First-principles data

When ordered Al₀.₅Ga₀.₅As (P4̄m2) is calculated with DFT-LDA (remark: doubtful: it includes the strain energy of another functional's geometry), the formation energy per atom is -0.40 eV/atom.
When Al₃GaB₂As₄P₂ (Cm) is calculated with PET-OMat-S (machine-learned potential), the formation energy per atom is -0.21 eV/atom.
We ran r2SCAN+D3(BJ)-ATM on vacancy-ordered double perovskite HfRb₂I₆ (remark: doubtful: it includes the strain energy of another functional's geometry) and found that its formation energy per atom is -1.63 eV/atom.
We ran DFT (r2SCAN) on Pd₂SrAs₂ (I4/mmm) and found that its formation energy per atom is -0.85 eV/atom.